Simulation summary

At the r²SCAN level, monoclinic La2Cu2AsP (space group No. 12) shows an average nearest-neighbor distance around P (CN = 3) of 2.308 Å and an average nearest-neighbor distance around As (CN = 3) of 2.412 Å. According to r²SCAN, monoclinic Ba2Sr2Au4AsP3 (space group No. 5) has an average nearest-neighbor distance around P (CN = 3) of 2.456 Å and an average nearest-neighbor distance around As (CN = 3) of 2.587 Å. According to r²SCAN+D3(BJ), AsP5 (space group Cm) has an average nearest-neighbor distance around P (CN = 3) of 2.255 Å.